First-principles data

## antipolar o-ZrO$_{2}$ (001) film (Pbca, freestanding, 6 cation layers thick), planes indexed in a 10.1 × 5.3 × 5.1 Å lattice, strained by +3% along both in-plane axes, bare surfaces
r2SCAN+rVV10 results
remark: not checked against measurements
σ$_{11}$ for bulk material strained to match the film (axis 1 along the 5.42 Å in-plane cell edge, tension positive): 13.83 GPa
in-plane stress perpendicular to the 5.42 Å cell edge in the bulk crystal at the same strain (tensile positive): 12.66 GPa
absolute value of the bulk shear stress τ$_{xy}$ at the film's strain (x along the 5.42 Å lattice vector, z along the film normal): 0.02 GPa
surface stress along the 5.42 Å cell edge (tensile positive): -3.58 N/m
surface stress ⊥ 5.42 Å cell edge (+ tensile, − compressive): -3.78 N/m
magnitude of the surface shear stress along the 5.42 Å cell edge: 0.04 N/m